DFT results

PBE+D3(BJ) run on zinc gallium sulfide ZnGa2S4 (space group No. 166) finished: ΔHf = -0.75 eV/atom